{"compound": "Ca2La4Sn2CN", "space_group": "I4/mmm", "method": "PBEsol", "density of states within about 0.2 eV of the Fermi level [states/eV per atom]": 0.330}
{"compound": "CN2Nb3Ta3", "space_group": "P3m1", "method": "PBEsol", "density of states within about 0.2 eV of the Fermi level [states/eV per atom]": 0.399, "shear modulus (Hill average) [GPa]": 131.9, "Young's modulus (Hill average) [GPa]": 339.2, "elastic constant C11 [GPa]": 457.5, "elastic constant C12 [GPa]": 138.4, "elastic constant C13 [GPa]": 181.5}
{"compound": "CN4TaTi4", "space_group": "P3m1", "method": "mBEEF", "remark": "doubtful: the run may have ended in a false, metastable or unconverged electronic or spin state", "density of states within about 0.2 eV of the Fermi level [states/eV per atom]": 0.366, "spin polarisation near the Fermi level [%]": 38.82, "largest spin moment on one atom [μB]": 0.782}
{"compound": "Sb2Zn", "space_group": "Immm", "system": "using the MgSb2 cell parameters", "method": "PBEsol", "density of states within about 0.2 eV of the Fermi level [states/eV per atom]": 0.467}
{"compound": "PdSb2", "space_group": "Pnnm", "system": "uniaxial [010] strain of +1.2%", "method": "optB86b-vdW", "density of states within about 0.2 eV of the Fermi level [states/eV per atom]": 0.402, "energy relative to the unstrained cell [meV/atom]": 1.392, "uniaxial stress, positive in tension [GPa]": 1.494}
{"compound": "GeIrLa", "space_group": "P-6m2", "method": "PBEsol", "density of states within about 0.2 eV of the Fermi level [states/eV per atom]": 0.923, "mean Fermi velocity [10⁵ m/s]": 3.255, "Drude plasma energy (mean over directions) [eV]": 4.001, "Drude plasma energy (in the basal plane) [eV]": 4.177, "Drude plasma energy (along c) [eV]": 3.622, "resistivity times mean free path, ρλ (mean over directions) [10⁻¹⁶ Ω m²]": 13.19}
{"compound": "Cu2Ni", "space_group": "I4/mmm", "method": "HSE06", "density of states within about 0.2 eV of the Fermi level [states/eV per atom]": 0.392, "mean Fermi velocity [10⁵ m/s]": 7.512}
{"compound": "Ge4SiSn3", "space_group": "Cm", "system": "uniaxial [001] strain of +1.5%", "method": "r2SCAN+SOC", "density of states within about 0.2 eV of the Fermi level [states/eV per atom]": 0.070}
{"compound": "Al2C2Ta3Zr", "space_group": "P3m1", "method": "HISS", "density of states within about 0.2 eV of the Fermi level [states/eV per atom]": 0.269}
{"compound": "LaNiSc2", "space_group": "P4mm", "method": "vdW-DF-cx", "density of states within about 0.2 eV of the Fermi level [states/eV per atom]": 1.491, "mean Fermi velocity [10⁵ m/s]": 2.028}
{"compound": "RuY2Zn2", "space_group": "I4/mmm", "system": "using the Sc2RuZn2 cell parameters", "method": "LDA (VWN)", "density of states within about 0.2 eV of the Fermi level [states/eV per atom]": 0.422}
{"compound": "AsBaMn2N", "space_group": "I4mm", "method": "v2-sregTM", "density of states within about 0.2 eV of the Fermi level [states/eV per atom]": 0.480, "spin polarisation near the Fermi level [%]": -6.22, "largest spin moment on one atom [μB]": 1.501}
{"compound": "C3W2", "space_group": "P6_3/mmc", "system": "using the W2N3 cell parameters", "method": "HSE06+D3(BJ)", "density of states within about 0.2 eV of the Fermi level [states/eV per atom]": 0.087}
{"compound": "CN2Nb4Si", "space_group": "Pmm2", "method": "rMS-RPBEl", "remark": "doubtful: the average over energy may be far from the value at the Fermi level itself, and can even change the other way", "density of states within about 0.2 eV of the Fermi level [states/eV per atom]": 0.398}
{"compound": "AsGd2N", "space_group": "P4/mmm", "method": "PBEsol", "density of states within about 0.2 eV of the Fermi level [states/eV per atom]": 0.083, "spin polarisation near the Fermi level [%]": 29.61, "shear modulus (Hill average) [GPa]": 70.30, "Young's modulus (Hill average) [GPa]": 170.7, "elastic constant C11 [GPa]": 190.2, "elastic constant C12 [GPa]": 72.60}
{"compound": "IrTiYZn", "space_group": "F-43m", "system": "using the YScIrZn cell parameters", "method": "LDA", "density of states within about 0.2 eV of the Fermi level [states/eV per atom]": 0.857, "mean Fermi velocity [10⁵ m/s]": 2.555}